DFT results

the aqueous cleavage of the Si-O bond of Si(OH)3-OSi(OH)F2 (a cluster model of SiO2) by HF2⁻, 3 further explicit waters, etchant at 1 mol/L, associative path
functional: ωB97M-V/SMD//B3LYP-D4
remark: this method missed its lab check
gas-phase ΔEel part of the activation Gibbs energy at 25 °C: 30.6 kJ mol⁻¹
continuum solvation term of the activation Gibbs energy ΔG‡ at 25 °C: -1.9 kJ mol⁻¹
zero-point energy contribution to the Gibbs free energy of activation at 25 °C: 3.6 kJ mol⁻¹
ΔH‡_thermal (25 °C, excl. ZPE): -2.2 kJ mol⁻¹
entropic contribution (−TΔS‡) to the Gibbs free energy of activation at 25 °C: 4.1 kJ mol⁻¹

the aqueous cleavage of the Hf-O bond of HfF3-OHf(OH)3 (a cluster model of HfO2) by F⁻, 3 further explicit waters, etchant at 1 mol/L, a path on which the metal first binds the new group
functional: ωB97M-V/SMD//B3LYP-D4
remark: this method missed its lab check; the metal has fewer neighbors than in many solids, so may react far more easily than its film; the metal may hold too few waters; ωB97M-V's barriers on metals are below measured ones; forms with a further bridge, which can be much lower, were left out
gas-phase ΔEel part of the activation Gibbs energy at 25 °C: 43.5 kJ mol⁻¹
continuum solvation term of the activation Gibbs energy ΔG‡ at 25 °C: 31.6 kJ mol⁻¹
zero-point energy contribution to the Gibbs free energy of activation at 25 °C: -2.0 kJ mol⁻¹
ΔH‡_thermal (25 °C, excl. ZPE): -0.3 kJ mol⁻¹
entropic contribution (−TΔS‡) to the Gibbs free energy of activation at 25 °C: -0.9 kJ mol⁻¹